Computed values

We ran rev-vdW-DF2 on the band of the symmetric C-H stretch of CH3 bonded to O (the higher in wavenumber of 2 such; one mode per cell) at the reacting site after the step O-H* + O-Hf(OMe)3* → (O)2Hf(OMe)2* + MeOH (earlier: Hf(OMe)4 monomer binds at O-H and loses OMe as MeOH) on a-SiO₂ with 4.1 surface OH sites per nm² (supercell cross-section 1.5 nm²) (remark: one small patch, and a learned potential made the glass; the product may have lower forms) and found that its mean bond distance of the stretching bonds is 1.103 Å.